DFT results

With HSE06 on r2SCAN geometries, we obtain for an In atom (with a share of the trapped electrons; neighbours O at 2.11, 2.15 and 2.18 Å; nearest metal In at 2.84 Å; 1.31 Å from the defect) at an O vacancy (charge 0; the missing O was bonded to 3 In and 1 Zn; nearest metals In at 1.3 Å, In at 2.1 Å, Zn at 2.2 Å, In at 2.9 Å and Ga at 3.0 Å) in InGaZnO4 (amorphous) (remark: such values missed their lab check, which had only other elements; a learned potential made the glass; the sign means little, as η is near 1) a quadrupole coupling C_Q of ¹¹⁵In of 174 MHz and a field-gradient asymmetry η of 0.79.